ZnGeN₂ (R3m, #160), in the unit cell of ZnSiN₂ by PBE+D3(BJ) => average nearest-neighbor distance 1.827 angstrom, average distance from the Ge site to the atoms in its nearest-neighbour shell 1.746 angstrom
TaAl₂ (I4₁/amd, #141), under an applied pressure of 4 GPa by MACE-MPA-0 (machine-learned potential) => average volume per atom 15.7 Å^3/atom
L12 Pd₃Fe by GGA-PBEsol => density of states within about 0.2 eV of the Fermi energy 0.860 states/eV per atom, average Fermi velocity 2.772 10⁵ m/s, spin polarization around the Fermi energy -47.63 %, largest local spin magnetic moment μ_spin 3.240 μB; vs lab value: ordered moment 3.1 μB (Cu3Au type, for Fe, atomically ordered, neutron diffraction)
ordered AlTe₀.₅Se₀.₃₇₅S₀.₁₂₅ (P3m1, #156), biaxially strained by -3.6% in the (0001) plane by PET-MAD-S 1.6+D3(BJ) (machine-learned potential) => energy difference ΔE with respect to the unstrained lattice 23.69 meV/atom, average of the two in-plane principal stresses (tension taken as positive) -4.080 GPa
rock-salt YAs (Fm3̄m, #225) by GGA-PBEsol (remark: without LO-TO splitting) => highest optical phonon frequency at Γ 189 cm-1
HfTaTiN₃ (Imm2, #44) by GGA-PBE (remark: doubtful: it includes the strain energy of another functional's geometry) => formation enthalpy -1.67 eV atom⁻¹
FePtPdNi (Pmmm, #47), biaxially strained by -2.4% in the (100) plane by PET-OMat-S (machine-learned potential) => average volume per atom 13.0 Å^3/atom
ordered Sc₀.₅In₀.₅N (P3m1, #156), biaxially strained by -2% in the (0001) plane by GGA-PBE => theoretical band gap 1.38 eV